Calculated properties

clean adatom/rest-atom reconstructed Si(111)-(2×2) after uptake of 7.8 HF/nm², removal of one surface atom as SiF4(g), 1.53 nm² cell
functional: rev-vdW-DF2//r2SCAN+rVV10
remark: not checked against measurements; a rebuilt layer, which a real surface needn't reach; an upper bound
removal energy at the easiest site found, with any ligands taken from the surface: 1.08 eV

(100) surface of Si0.5Ge0.5, reconstructed p(2×2) with buckled dimers and initially bare, after adsorbing 3.3 H per square nanometre, removal of one surface atom as SiH4(g), 1.23 nm² cell
functional: RPBE//r2SCAN+rVV10
remark: not checked against measurements; an upper bound; one random arrangement of the alloy
removal energy at the easiest site found, with any ligands taken from the surface: 3.31 eV

hexagonal La2O3(0001), initially bare, with 3.3 O per nm² each replaced by 2 Cl, removal of one surface atom as LaCl3(g), 1.20 nm² cell
functional: RPBE//r2SCAN+rVV10
remark: not checked against measurements; a rebuilt layer, which a real surface needn't reach; an upper bound
removal energy at the easiest site found, with any ligands taken from the surface: 4.01 eV

Y2O3(111) (bixbyite phase, fluorinated, 3.1 μ-F/nm²) + 3.1 adsorbed HF/nm², removal of one surface atom as H2O(g), 1.94 nm² cell
functional: HSE06//r2SCAN+rVV10
remark: not checked against measurements; a rebuilt layer, which a real surface needn't reach; an upper bound
removal energy at the easiest site found, with any ligands taken from the surface: 1.45 eV

4H-SiC(11-20) dosed from the pristine state to 7.5 adsorbed HBr per nm², removal of one surface atom as CBr4(g), 1.07 nm² cell
functional: rev-vdW-DF2//r2SCAN+rVV10
remark: not checked against measurements; an upper bound
removal energy at the easiest site found, with any ligands taken from the surface: 10.21 eV

initially bare Ta(110), after adsorbing 3.3 O per nm², removal of one surface atom as Ta(g), 0.92 nm² cell
functional: RPBE//r2SCAN+rVV10
remark: not checked against measurements; an upper bound
removal energy at the easiest site found, with any ligands taken from the surface: 8.70 eV

initially clean Ag(100) after adsorption of 9.0 O atoms per nm², removal of one surface atom as AgO(g), 1.33 nm² cell
functional: rev-vdW-DF2//r2SCAN+rVV10
remark: not checked against measurements; a rebuilt layer, which a real surface needn't reach; an upper bound
removal energy at the easiest site found, with any ligands taken from the surface: 4.75 eV

rearranged form of α-cristobalite SiO2(101) with NH2, after adsorbing 2.5 HCl per nm², removal of one surface atom as H2O(g), 1.63 nm² cell
functional: RPBE//r2SCAN+rVV10
remark: not checked against measurements; an upper bound; the surface is metastable, as it has a lower form
removal energy at the easiest site found, with any ligands taken from the surface: 2.33 eV

initially bare GaAs(110), after adsorbing 0.7 O per nm², removal of one surface atom as Ga(g), 1.35 nm² cell
functional: RPBE//r2SCAN+rVV10
remark: not checked against measurements; a rebuilt layer, which a real surface needn't reach; an upper bound
removal energy at the easiest site found, with any ligands taken from the surface: 4.30 eV

initially bare NbN(100) with 7.7 × 10¹⁴ N cm⁻² replaced by O, removal of one surface atom as NO(g), 0.78 nm² cell
functional: RPBE//r2SCAN+rVV10
remark: not checked against measurements; a rebuilt layer, which a real surface needn't reach; an upper bound
removal energy at the easiest site found, with any ligands taken from the surface: 7.69 eV

initially bare Pd(111), after adsorbing 15.3 O per nm², removal of one surface atom as Pd(g), 0.79 nm² cell
functional: RPBE//r2SCAN+rVV10
remark: not checked against measurements; a rebuilt layer, which a real surface needn't reach; an upper bound; its electronic state is in doubt; r2SCAN+rVV10's magnetism here may be an artefact
removal energy at the easiest site found, with any ligands taken from the surface: 3.14 eV

Ge(100)-(2×1), with one H on each dimer atom, after replacing 6.3 H per nm² by Br, removal of one surface atom as GeBr2(g), 1.28 nm² cell
functional: HSE06//r2SCAN+rVV10
remark: not checked against measurements; an upper bound
removal energy at the easiest site found, with any ligands taken from the surface: 3.22 eV

diamond(111), with one H on each top C atom, after adsorbing 18.3 O per nm², removal of one surface atom as CO(g), 0.88 nm² cell
functional: r2SCAN+rVV10
remark: not checked against measurements; an upper bound
removal energy at the easiest site found, with any ligands taken from the surface: 6.08 eV

initially bare Rh(100), after adsorbing 3.5 Br per nm², removal of one surface atom as Rh(g), 1.15 nm² cell
functional: r2SCAN+rVV10
remark: not checked against measurements; an upper bound; its electronic state is in doubt
removal energy at the easiest site found, with any ligands taken from the surface: 6.30 eV

GaN(10-10), with one OH on each top Ga and one H on each top N, after adsorbing 8.1 HCl per nm², removal of one surface atom as NH3(g), 0.99 nm² cell
functional: r2SCAN+rVV10
remark: not checked against measurements; a rebuilt layer, which a real surface needn't reach; an upper bound
removal energy at the easiest site found, with any ligands taken from the surface: 3.04 eV

initially bare ZrN(100) after substitution of 4.8 N per nm², each by 3 F, removal of one surface atom as ZrF(g), 0.84 nm² cell
functional: rev-vdW-DF2//r2SCAN+rVV10
remark: not checked against measurements; a rebuilt layer, which a real surface needn't reach; an upper bound
removal energy at the easiest site found, with any ligands taken from the surface: 5.07 eV

initially bare W(110), after adsorbing 14.2 Br per nm², removal of one surface atom as WBr5(g), 0.85 nm² cell
functional: rev-vdW-DF2//r2SCAN+rVV10
remark: not checked against measurements; a rebuilt layer, which a real surface needn't reach; an upper bound
removal energy at the easiest site found, with any ligands taken from the surface: -0.02 eV

initially bare bixbyite In2O3(111), after adsorbing 10.1 HCl per nm², removal of one surface atom as H2O(g), 1.78 nm² cell
functional: rev-vdW-DF2//r2SCAN+rVV10
remark: not checked against measurements; a rebuilt layer, which a real surface needn't reach; an upper bound
removal energy at the easiest site found, with any ligands taken from the surface: 1.16 eV

initially clean Mo(100) after adsorption of 15.2 Br atoms per nm², removal of one surface atom as MoBr5(g), 0.79 nm² cell
functional: rev-vdW-DF2//r2SCAN+rVV10
remark: not checked against measurements; a rebuilt layer, which a real surface needn't reach; an upper bound; r2SCAN+rVV10's magnetism here may be an artefact
removal energy at the easiest site found, with any ligands taken from the surface: 1.50 eV

fluorinated monoclinic-phase HfO2(001), 7.6 bridging F per nm², after adsorbing 7.6 HF per nm², removal of one surface atom as HfF4(g), 1.05 nm² cell
functional: HSE06//r2SCAN+rVV10
remark: not checked against measurements; a rebuilt layer, which a real surface needn't reach; an upper bound; the starting surface has a lower form
removal energy at the easiest site found, with any ligands taken from the surface: 3.24 eV

initially clean Au(111) after adsorption of 10.3 O atoms per nm², removal of one surface atom as AuO(g), 0.87 nm² cell
functional: RPBE//r2SCAN+rVV10
remark: not checked against measurements; a rebuilt layer, which a real surface needn't reach; an upper bound
removal energy at the easiest site found, with any ligands taken from the surface: 3.31 eV

β-Si3N4(0001) slab functionalized with F (6.0 nm⁻²) and NH (6.0 nm⁻²), with HF subsequently adsorbed at 2.7 nm⁻², removal of one surface atom as NH3(g), 1.50 nm² cell
functional: HSE06//r2SCAN+rVV10
remark: not checked against measurements; a rebuilt layer, which a real surface needn't reach; an upper bound
removal energy at the easiest site found, with any ligands taken from the surface: 0.83 eV

AlN(0001), with three F for every four top Al atoms, after adsorbing 1.0 HF per nm², removal of one surface atom as AlF3(g), 1.00 nm² cell
functional: r2SCAN+rVV10
remark: not checked against measurements; a rebuilt layer, which a real surface needn't reach; an upper bound; the polar slab has an unscreened field
removal energy at the easiest site found, with any ligands taken from the surface: 6.20 eV

initially clean Ir(100) after adsorption of 10.2 F atoms per nm², removal of one surface atom as IrF4(g), 1.18 nm² cell
functional: r2SCAN+rVV10
remark: not checked against measurements; an upper bound
removal energy at the easiest site found, with any ligands taken from the surface: 4.87 eV

HF/α-Al2O3(0001) adsorption system (7.3 molecules nm⁻², initially clean surface), removal of one surface atom as H2O(g), 1.37 nm² cell
functional: HSE06//r2SCAN+rVV10
remark: not checked against measurements; a rebuilt layer, which a real surface needn't reach; an upper bound
removal energy at the easiest site found, with any ligands taken from the surface: 1.77 eV

initially unpassivated In0.5Ga0.5As(110) with chlorine adsorbed to an areal density of 12.3 atoms/nm², removal of one surface atom as GaCl3(g), 1.46 nm² cell
functional: r2SCAN+rVV10
remark: not checked against measurements; a rebuilt layer, which a real surface needn't reach; an upper bound; the alloy is an ordered stand-in
removal energy at the easiest site found, with any ligands taken from the surface: 1.22 eV

reconstructed hydroxylated tetragonal SrTiO3(001) with SrO termination, μ2-OH bridging two Sr plus lattice OH, after adsorption of 3.3 HCl/nm², removal of one surface atom as H2O(g), 1.21 nm² cell
functional: r2SCAN+rVV10
remark: not checked against measurements; a rebuilt layer, which a real surface needn't reach; an upper bound
removal energy at the easiest site found, with any ligands taken from the surface: 0.87 eV

initially clean Ru(10-10) after adsorption of 6.5 I atoms per nm², removal of one surface atom as RuI3(g), 0.92 nm² cell
functional: RPBE//r2SCAN+rVV10
remark: not checked against measurements; an upper bound; its electronic state is in doubt; r2SCAN+rVV10's magnetism here may be an artefact
removal energy at the easiest site found, with any ligands taken from the surface: 5.98 eV

initially bare NiSi(010), in the setting Pnma, whose b is the shortest axis, after adsorbing 3.5 S per nm², removal of one surface atom as SiS(g), 1.13 nm² cell
functional: r2SCAN+rVV10
remark: not checked against measurements; a rebuilt layer, which a real surface needn't reach; an upper bound; the starting surface has a lower form
removal energy at the easiest site found, with any ligands taken from the surface: 5.17 eV

restructured form of adsorbate-free C54-TiSi2(001) after adsorbing 11.5 F per nm², removal of one surface atom as Ti(g), 1.57 nm² cell
functional: RPBE//r2SCAN+rVV10
remark: not checked against measurements; a rebuilt layer, which a real surface needn't reach; an upper bound
removal energy at the easiest site found, with any ligands taken from the surface: 6.61 eV